Computed values

crystal	symmetry	system	method	remark	defect formation enthalpy ΔH_f [eV]
Mg2SSe	C2/m	neutral Se vacancy, under -2.4% of biaxial strain in the (11-20) plane ({110} on the underlying cubic axes), 72-atom cell, from the pure elements	RPBE	doubtful: it includes the strain energy of another functional's geometry	3.10